Crystal & Space group & Functional & Remark & Mixing enthalpy with respect to Pmmm VW$_2$NbO$_8$ and Pmmm VMo$_2$NbO$_8$ [meV/atom] \\
\hline
VMoWNbO$_8$ & Pmmm, no. 47 & r²SCAN & doubtful: the cell and its end members may not have kept one structure & 1.798 \\